Simulation summary

We ran HSE06 on ZrO2 with the monoclinic P21/c structure, Gd acceptors on 18.8% of the cation sublattice, O-site vacancies (4.69%) providing charge compensation (zero pressure, one Zr26Gd6O61 SQS) (remark: not checked against measurements) and found that its shortest edge length of the pseudo-cubic unit cell is 5.229 Å, its middle pseudocubic lattice parameter is 5.241 Å and its max(a_pc, b_pc, c_pc) is 5.366 Å.
When a C atom (bonded to H, 2 C and Ru; C-C 1.43 Å, C-Ru 2.22 Å; one of 2 alike) of gaseous (2,4-dimethylpentadienyl)(ethylcyclopentadienyl)ruthenium (Ru(EtCp)(dmpd)) (isolated, in vacuum) is calculated with HSE06 ΔSCF on r²SCAN+rVV10 geometries (remark: its lab check passed, but lacked some of these elements), the C 1s core-electron binding energy (CEBE) relative to vacuum after calibration to a single measured line is 289.86 eV and the E_B(C 1s) − E_B(C 1s of C bonded to 4 H in gas-phase CH4) is -0.98 eV.
We ran r2SCAN on a tungsten substitutional on aluminum in Al7BN8 (space group Cm) (ordered compound, not a random alloy, Wyckoff site 4b, 4 × N at d_avg = 1.90 Å) (remark: the spin is unsure) and found that its N_unpaired (q = +3) is 0.0, its N_unpaired (q = +2) is 1, its N_unpaired (q = +1) is 2, its N_unpaired (q = -1) is 2, its on-site magnetic moment of W in the +2 charge state, integrated over the PAW sphere is 0.76 Bohr magnetons and its on-site magnetic moment of W in the +1 charge state, integrated over the PAW sphere is 1.51 Bohr magnetons.
We ran PW6B95-D3(BJ)//ωB97X-D3(BJ) on the product complex of the gas-phase ligand exchange AlCl3 + Al(C2H5)3 → Al(C2H5)Cl2 + Al(C2H5)2Cl (singlet) (remark: not checked against measurements) and found that its enthalpy change from the free reactants at 298 K is -173.6 kJ mol⁻¹.